Within LAK on r2SCAN geometries, an O atom (bonded to 4 In; 3.27 Å from the defect) at interstitial H (charge -1; as a hydroxyl; nearest metals Ga at 2.7 Å, Zn at 2.7 Å, In at 2.8 Å, In at 3.0 Å and In at 3.2 Å) in a-In–Ga–Zn–O with cation ratio In:Ga:Zn = 10:1:1 (remark: such values missed their lab check; a learned potential made the glass; it may ionize in a larger cell; metals trap two of the electrons, and in HSE06 such forms are almost never as stable as charge +1; includes a lasting rearrangement of the glass) is found to have a nuclear quadrupole coupling constant C_Q of ¹⁷O of 2.35 MHz.

The reaction Si-O + HCl → Si-Cl + H-O of one molecule with one Si-O bond in non-crystalline SiOₓ of composition x = 1.5 (Si44O66 cell) (at one 1.66 Å bond picked for a low transition state, with the attacked Si bonded to 2 O and 2 Si, and the leaving O to 2 Si at an angle of 145° to the bond, in the product) was studied in r2SCAN+rVV10 (remark: the glass is a bond-switching model), where its distance between the attacked Si and the leaving O equals 2.92 angstrom, its Si···Cl separation of the attacked centre and the guest molecule's Cl equals 2.12 angstrom, its Cl–H distance (Cl from the molecule, H the transferred atom) equals 2.55 angstrom and its r(leaving O···transferred H) equals 0.97 angstrom.

Al6Re (space group Cmcm) (off-stoichiometric, +0.2 at.% Re) was studied in PBEsol + dilute-defect thermodynamics (remark: the same calculation in r2SCAN missed its lab check on diffusion in compounds), where its effective Arrhenius activation energy at 300 °C for vacancy-mechanism diffusion along [010] via V_Al, vacancy formation included equals 1.56 eV and its apparent activation energy for b-axis diffusion at 300 °C, Al interstitial mechanism, formation plus migration equals 2.19 eV.

Within HSE06-D3(BJ)//r2SCAN+rVV10, the etch step (*Si)2(*SiH)Si• + BCl3(g) → (*Si)2(*SiH)SiCl + BCl2(g) (the dangling bond taking Cl from BCl3) on Si(100)-2×1 with the dangling bond of every dimer atom saturated by one H (simulation box with 1.18 nm² in-plane area) (remark: its k-points omit Γ, so the gap may be too wide) is found to have a calculated HOMO–LUMO gap of the thin slab before the step, including surface states of 1.47 eV, a slab HOMO energy vs. vacuum before the reaction step of -5.29 eV, a slab conduction band minimum (CBM) including surface states, relative to vacuum, before reaction of -3.82 eV, a calculated band gap of the thin slab at the transition state, including surface states of 1.35 eV, a calculated HOMO–LUMO gap of the thin slab after the step (including surface states, any gaseous product removed) of 2.10 eV and a position of the slab's highest occupied electronic level after the step and loss of any gaseous product (vacuum level set to zero) of -5.71 eV.